Relaxed structures from a DFT study of cyclo[CCHCHCHCH] adsorbed on Pt(111)

They can include metastable forms and reference structures, such as a clean host or a free molecule. Learned potentials proposed many of the starting structures, and made any amorphous part.

A slab (C5H4Pt76), relaxed in rev-vdW-DF2 with the first 38 atoms held:
85
Lattice="12.1874 0 0 -6.0937 10.5546 0 0 0 22.5" pbc="T T F"
Pt 0 0 6
Pt 4.811 0.555 6
Pt 9.622 1.111 6
Pt 2.245 1.667 6
Pt 7.056 2.222 6
Pt -0.321 2.777 6
Pt 4.49 3.333 6
Pt 9.301 3.889 6
Pt 1.924 4.444 6
Pt 6.735 5 6
Pt -0.641 5.555 6
Pt 4.169 6.111 6
Pt -3.207 6.666 6
Pt 1.604 7.222 6
Pt 6.414 7.777 6
Pt -0.962 8.333 6
Pt 3.849 8.888 6
Pt -3.528 9.444 6
Pt 1.283 9.999 6
Pt 3.207 0.37 8.283
Pt 8.018 0.926 8.283
Pt 0.641 1.481 8.283
Pt 5.452 2.037 8.283
Pt 10.263 2.592 8.283
Pt 2.886 3.148 8.283
Pt 7.697 3.703 8.283
Pt 0.321 4.259 8.283
Pt 5.132 4.814 8.283
Pt -2.245 5.37 8.283
Pt 2.566 5.925 8.283
Pt 7.377 6.481 8.283
Pt 0 7.036 8.283
Pt 4.811 7.592 8.283
Pt -2.566 8.147 8.283
Pt 2.245 8.703 8.283
Pt -5.132 9.258 8.283
Pt -0.321 9.814 8.283
Pt 4.49 10.369 8.283
Pt 11.225 1.29 10.542
Pt 8.651 2.396 10.536
Pt 6.101 3.513 10.533
Pt -1.277 4.066 10.53
Pt 3.528 4.625 10.532
Pt 8.342 5.184 10.53
Pt 0.962 5.734 10.532
Pt 5.778 6.296 10.534
Pt -1.603 6.85 10.533
Pt 3.208 7.406 10.536
Pt 0.646 8.52 10.532
Pt 5.456 9.074 10.541
Pt 2.875 10.186 10.537
Pt 1.616 0.184 10.584
Pt 6.377 0.735 10.609
Pt 3.855 1.839 10.578
Pt 1.298 2.936 10.569
Pt -4.157 7.984 10.567
Pt -1.92 9.641 10.578
Pt 12.159 0.002 12.84
Pt 9.624 1.119 12.844
Pt -0.345 2.797 12.84
Pt 4.519 3.387 12.8
Pt 9.313 3.887 12.826
Pt 1.925 4.493 12.83
Pt 6.749 5.005 12.831
Pt -0.633 5.548 12.835
Pt 4.173 6.133 12.831
Pt -3.199 6.626 12.827
Pt 1.616 7.228 12.834
Pt 6.396 7.762 12.837
Pt -0.923 8.298 12.8
Pt 3.849 8.893 12.832
Pt 2.193 1.754 12.902
Pt 7.093 2.245 12.853
Pt -3.558 9.353 12.901
Pt 1.323 9.993 12.853
Pt 4.916 0.574 13.002
C 3.607 0.425 14.479
C 2.742 1.511 14.96
C -3.081 9.723 14.957
H 3.152 2.486 15.24
H -2.456 8.869 15.237
C 1.67 0.887 15.741
C -4.266 10.083 15.739
H 0.878 1.447 16.235
H -4.909 9.357 16.234

A slab (C5H4Pt76), relaxed in rev-vdW-DF2 with the first 38 atoms held:
85
Lattice="12.1874 0 0 -6.0937 10.5546 0 0 0 22.5" pbc="T T F"
Pt 0 0 6
Pt 4.811 0.555 6
Pt 9.622 1.111 6
Pt 2.245 1.667 6
Pt 7.056 2.222 6
Pt -0.321 2.777 6
Pt 4.49 3.333 6
Pt 9.301 3.889 6
Pt 1.924 4.444 6
Pt 6.735 5 6
Pt -0.641 5.555 6
Pt 4.169 6.111 6
Pt -3.207 6.666 6
Pt 1.604 7.222 6
Pt 6.414 7.777 6
Pt -0.962 8.333 6
Pt 3.849 8.888 6
Pt -3.528 9.444 6
Pt 1.283 9.999 6
Pt 3.207 0.37 8.283
Pt 8.018 0.926 8.283
Pt 0.641 1.481 8.283
Pt 5.452 2.037 8.283
Pt 10.263 2.592 8.283
Pt 2.886 3.148 8.283
Pt 7.697 3.703 8.283
Pt 0.321 4.259 8.283
Pt 5.132 4.814 8.283
Pt -2.245 5.37 8.283
Pt 2.566 5.925 8.283
Pt 7.377 6.481 8.283
Pt 0 7.036 8.283
Pt 4.811 7.592 8.283
Pt -2.566 8.147 8.283
Pt 2.245 8.703 8.283
Pt -5.132 9.258 8.283
Pt -0.321 9.814 8.283
Pt 4.49 10.369 8.283
Pt 1.598 0.187 10.543
Pt 6.387 0.741 10.534
Pt 11.217 1.269 10.538
Pt 8.647 2.397 10.531
Pt 1.28 2.949 10.526
Pt -1.283 4.061 10.524
Pt 8.334 5.178 10.524
Pt 0.951 5.739 10.531
Pt -1.626 6.854 10.522
Pt 0.616 8.524 10.52
Pt -1.957 9.645 10.539
Pt 2.869 10.173 10.522
Pt 3.855 1.908 10.63
Pt 6.075 3.517 10.559
Pt 3.54 4.635 10.607
Pt 5.747 6.292 10.574
Pt 3.2 7.383 10.576
Pt -4.215 7.955 10.586
Pt 5.455 9.034 10.59
Pt 9.601 1.114 12.833
Pt 7.056 2.18 12.819
Pt -0.349 2.757 12.828
Pt 9.331 3.851 12.822
Pt 1.825 4.405 12.788
Pt 6.84 4.962 12.773
Pt -0.687 5.551 12.829
Pt -3.198 6.663 12.826
Pt 1.456 7.275 12.823
Pt -1.031 8.334 12.826
Pt 3.777 8.978 12.819
Pt 1.225 10.008 12.836
Pt 6.065 10.533 12.842
Pt 4.771 0.525 12.854
Pt 2.192 1.634 12.856
Pt 3.959 6.221 12.944
Pt -3.574 9.431 12.854
Pt 6.383 7.695 13.043
Pt 4.473 3.25 13.079
C 4.84 4.593 14.497
C 6.188 5.204 14.708
C 5.965 6.687 14.927
C 3.852 5.549 14.979
C 4.505 6.822 15.094
H 2.832 5.319 15.288
H 6.894 4.683 15.368
H 4.026 7.725 15.473
H 6.619 7.227 15.622

A slab (C5H4Pt76), relaxed in rev-vdW-DF2 with the first 38 atoms held:
85
Lattice="12.1874 0 0 -6.0937 10.5546 0 0 0 22.5" pbc="T T F"
Pt 0 0 6
Pt 4.811 0.555 6
Pt 9.622 1.111 6
Pt 2.245 1.667 6
Pt 7.056 2.222 6
Pt -0.321 2.777 6
Pt 4.49 3.333 6
Pt 9.301 3.889 6
Pt 1.924 4.444 6
Pt 6.735 5 6
Pt -0.641 5.555 6
Pt 4.169 6.111 6
Pt -3.207 6.666 6
Pt 1.604 7.222 6
Pt 6.414 7.777 6
Pt -0.962 8.333 6
Pt 3.849 8.888 6
Pt -3.528 9.444 6
Pt 1.283 9.999 6
Pt 3.207 0.37 8.283
Pt 8.018 0.926 8.283
Pt 0.641 1.481 8.283
Pt 5.452 2.037 8.283
Pt 10.263 2.592 8.283
Pt 2.886 3.148 8.283
Pt 7.697 3.703 8.283
Pt 0.321 4.259 8.283
Pt 5.132 4.814 8.283
Pt -2.245 5.37 8.283
Pt 2.566 5.925 8.283
Pt 7.377 6.481 8.283
Pt 0 7.036 8.283
Pt 4.811 7.592 8.283
Pt -2.566 8.147 8.283
Pt 2.245 8.703 8.283
Pt -5.132 9.258 8.283
Pt -0.321 9.814 8.283
Pt 4.49 10.369 8.283
Pt 6.409 0.736 10.522
Pt 3.843 1.865 10.541
Pt 8.673 2.388 10.525
Pt 1.304 2.967 10.543
Pt 6.096 3.512 10.526
Pt -1.262 4.045 10.538
Pt 8.355 5.165 10.531
Pt 0.979 5.726 10.533
Pt -1.585 6.839 10.522
Pt 3.227 7.39 10.544
Pt 0.651 8.508 10.534
Pt -1.927 9.622 10.517
Pt 2.894 10.17 10.53
Pt 1.583 0.181 10.588
Pt 11.259 1.255 10.601
Pt 3.57 4.68 10.61
Pt 5.791 6.31 10.609
Pt -4.173 7.941 10.567
Pt 5.479 9.059 10.596
Pt 4.816 0.561 12.827
Pt 9.595 1.133 12.829
Pt 2.271 1.681 12.843
Pt 7.06 2.196 12.827
Pt 4.514 3.344 12.845
Pt 9.35 3.854 12.835
Pt 1.95 4.44 12.85
Pt 6.795 4.886 12.811
Pt -0.597 5.538 12.829
Pt -3.087 6.596 12.818
Pt 1.575 7.203 12.822
Pt -0.943 8.325 12.831
Pt 3.727 8.909 12.783
Pt -3.448 9.466 12.794
Pt 1.236 10.021 12.824
Pt -0.297 2.779 12.85
Pt 6.575 7.621 12.955
Pt 12.156 0.027 13.065
Pt 4.163 6.168 13.075
C 5.743 9.281 14.52
C 4.387 8.679 14.723
C 4.599 7.196 14.942
C 6.726 8.314 14.988
C 6.059 7.048 15.1
H -4.437 8.533 15.291
H 3.683 9.207 15.379
H 6.531 6.138 15.472
H 3.943 6.661 15.641
